Computed values

When cubic MnPtCoGe (space group F$\bar{4}$3m) is calculated with hybrid DFT (HSE06), the formation energy is -0.58 eV/atom.